Computed values

With r2SCAN, we obtain for the (001) surface of Ba2TmCu3O7 (space group Pmmm) (ending in Ba over O) a work function Φ of 1.86 eV.